Computed values

We ran DFT (r2SCAN) on Co2Zr4AsP (Pm, #6) and found that its number of electrons in occupied 4p states per As atom is 3.8, its band center ε_4p − EF of occupied As states is -4.09 eV, its number of electrons in occupied 3p states per P atom is 3.8 and its band center ε_3p − EF of occupied P states is -4.23 eV.
We ran DFT (r2SCAN) on Ba8NiAu2 (C2/m) and found that its number of electrons in occupied 5p states per Ba atom is 6.0, its band center ε_5p − EF of occupied Ba states is -14.56 eV, its number of electrons in occupied 3d states per Ni atom is 9.2, its band center ε_3d − EF of occupied Ni states is -1.56 eV, its number of electrons in occupied 5d states per Au atom is 9.8 and its band center ε_5d − EF of occupied Au states is -4.72 eV.
We ran DFT (r2SCAN) on Sr2Cu4SnAs3 (P-4m2) and found that its number of electrons in occupied 4s states per As atom is 1.7, its band center ε_4s − EF of occupied As states is -11.17 eV, its number of electrons in occupied 4p states per As atom is 4.3 and its band center ε_4p − EF of occupied As states is -3.28 eV.
We ran r²SCAN+U+rVV10 on K3WBr2Cl6 (C2/m) and found that its number of electrons in occupied 3p states per K atom is 6.0, its potassium 3p band centre (filled states only, valence band top at zero) is -12.18 eV, its number of electrons in occupied 5d states per W atom is 4.1, its number of electrons in occupied 4p states per Br atom is 5.8, its bromine 4p band centre (filled states only, valence band top at zero) is -0.33 eV and its number of electrons in occupied 3p states per Cl atom is 5.4.